Calculated properties

Compound, Space group, System, expt., Theory, Result
Al2Te3, No. 109, +1.2% uniaxial strain along [110], unstrained Al2Te3 (phase not stated): band gap = 2.5 eV, HSE06, computed band gap 2.42 eV
Mg3Cd2ZnTe6, No. 156, -, -, r2SCAN, frequency of the lowest Γ-point optical mode (negative values denote imaginary frequencies) 20.17 cm-1